Compound  Space group  Case  Theory  Result
Ti6RuRh5  #71  99Ru Mössbauer spectroscopy  r2SCAN  isomer shift against Ru metal (Ru) 0.03 mm/s; quadrupole coupling (Ru) -0.19 mm/s; field gradient Vzz (Ru) -2.47 ×10²¹ V/m²; field gradient's asymmetry (Ru) 0.22
Zr6MnBi2  P-62m  -  r2SCAN  largest spin moment within a sphere 3.02 μB
Li5GaO4 (pentalithium gallate)  #59  -  r2SCAN  electron mass (along b) 0.52 m_e; electron mass (along a) 0.56 m_e; electron mass (along c) 0.58 m_e
YAu2Al5  #71  -  r2SCAN  interband ε2 (3 eV) 18; interband ε2 (5 eV) 5.6
GaHCl2  C2/c  -  r2SCAN+rVV10  electron density of states mass 3.1 m_e; effective density of conduction states at 300 K 1.4e+20 per cm³; distance to the next conduction band 0.03 eV; hole mass 5.4 m_e; hole density of states mass 8.7 m_e; effective density of valence states at 300 K 6.4e+20 per cm³
AgBiSn2Se4  #10  -  r2SCAN+rVV10  elastic constant (C44) 35.4 GPa; elastic constant (C55) 34.2 GPa; elastic constant (C66) 26.6 GPa; elastic constant (C15) -17.9 GPa; elastic constant (C25) 13.4 GPa; elastic constant (C35) -5.1 GPa
Pt2InGa  #59  -  r2SCAN  interband ε2 (0.5 eV) 32; interband ε2 (0.75 eV) 28; interband ε2 (1 eV) 16; interband ε2 (1.25 eV) 13; interband ε2 (1.5 eV) 17; interband ε2 (2 eV) 15
Sr2Pd3Al4Ge  #115  -  r2SCAN  volume 20.3 Å³ per atom
Sc2Fe2In  #12  -  r2SCAN  states at the Fermi level 0.78 per eV per atom
Nb13V3  #38  -  r2SCAN  nearest neighbours (Nb–V) 2.78 Å
CaEuAuAs  #216  -  r2SCAN  site moments (Eu) 6.84 μB; site moments (As) -0.07 μB
Sr2PdAgP2  #187  -  r2SCAN  permittivity at 633 nm (ε1) 6.3; permittivity at 633 nm (ε2) 4.7
Nb3VMo4  Pmmm  -  r2SCAN  interband ε2 (3 eV) 19; interband ε2 (5 eV) 19
Hf4GePN2  #187  -  r2SCAN  volume 14.9 Å³ per atom
TlCoCl4  P-1  -  r2SCAN+U+rVV10  electron density of states mass 13 m_e; effective density of conduction states at 300 K 1.2e+21 per cm³; distance to the next conduction band of its spin 0.00 eV; hole mass 5.4 m_e; hole density of states mass 6.2 m_e; effective density of valence states at 300 K 3.9e+20 per cm³
LaGaAl2  #40  -  r2SCAN  nearest neighbours (Al–Al) 2.73 Å; nearest neighbours (Ga–Al) 2.74 Å; nearest neighbours (La–Ga) 3.20 Å